DFT results

- orthorhombic LiC(011)/cubic BaTe(100) junction: r2SCAN+rVV10 separation work 0.406 J/m^2, shortest nearest-neighbour distance across the interface 2.90 Å, interface dipole potential -0.549 eV